Computed values

compound	functional	C-Cl distance in the transition state (breaking bond) [Å]	magnitude of the transition state's imaginary frequency (rigid slab) [cm-1]	net Bader charge on the adsorbate in the transition state [e]	zero-point correction to the forward barrier [eV]
the reaction CH3Cl* → CH3* + Cl* on Hf/N-terminated HfN(100)	rev-vdW-DF2	2.10	232	-0.42	-0.07